DFT results

monoclinic LaSc₃Se₄O₄ (C2) by HSE => formation enthalpy -2.5 eV/atom
rhombohedral AuScO₂ (R3̄m) by HSE => formation enthalpy -2.3 eV/atom
TaAg2 (Cmcm) by vdW-DF-C09 (remark: doubtful: it includes the strain energy of another functional's geometry) => formation enthalpy 0.4 eV/atom
trigonal SnGe₅ (P3m1) by r²SCAN => formation enthalpy 0.0 eV/atom
orthorhombic ScHgGaAl (Pmmm) by HSE => formation enthalpy -0.4 eV/atom
hexagonal K₂Be₂PAs (P6̄m2) by r²SCAN => formation enthalpy -0.5 eV/atom
tetragonal Pb₄ZnS₅ (I4) by GGA-PBEsol => formation enthalpy -0.5 eV/atom
tetragonal Hf₂ZrRh (P4/mmm) by HSE (remark: doubtful: it includes the strain energy of another functional's geometry) => formation enthalpy -0.5 eV/atom